Within DD-PBE0 on HSE06 geometries, the (N$_\text{O}$–Vac$_\text{In}$) defect complex in monoclinic ZnGaInO$_4$ [P2/m, #10] (Ga and Zn ordered in rows, charge -1, spin 1/2, on the In site with 6 O at a mean 2.19 Å and the O site with 1 Ga and 3 In at a mean 2.15 Å, about C1 symmetry) (remark: this charge is never the stable one) is found to have a sum of Ga atomic spin populations of 0.00 electrons, a sum of In atomic spin populations of 0.01 electrons, a sum of N atomic spin populations of 0.70 electrons, a sum of O atomic spin populations of 0.30 electrons and a sum of Zn atomic spin populations of 0.00 electrons.